Simulation summary

compound; system; theory; remark; average interatomic distance in the bonds that stretch [Å]
H-saturated Si(100)-2×1 (two H per dimer, one on each Si); "band of the antisymmetric Ir-O stretch of O bonded to C and Ir (mixed with the C-C stretch of CH3 bonded to C; one mode per cell) at the reacting site after the step Si-H* + Ir(acac)3 → Si-Ir(acac)2* + Hacac, 1.2 nm² cell"; rev-vdW-DF2; the product may have lower forms; 2.012
(101) surface of α-cristobalite SiO2 with 4.9 Q³ silanols/nm²; "band of the O-H stretch of weakly hydrogen-bonded OH bonded to Si (the lower in wavenumber of 2 such; 4 modes per cell) at the reacting site before the step O-H* + RuCpEt(CO)2 → O-Ru(C5H5)(CO)2* + C2H6, 1.6 nm² cell"; GGA-PBEsol; -; 0.985
hydroxylated m-HfO2(-111) (2.3 terminal OH and 2.3 μ-OH per nm²); band of the O-H stretch of OH bonded to Hf (one mode per cell) at the reacting site before the step O-H* + AlEt3 → O-AlEt2* + C2H6, 1.3 nm² cell; rev-vdW-DF2; -; 0.972
β-Si3N4(0001) with surface densities of 6.0 nm⁻² for NH2 and 6.0 nm⁻² for NH; band of the antisymmetric N-H stretch of NH2 bonded to Si (one mode per cell) at the reacting site after the step N-H* + Hf(NEtMe)4 → N-Hf(NEtMe)3* + HNEtMe, 1.5 nm² cell; rev-vdW-DF2; the product may have lower forms; 1.023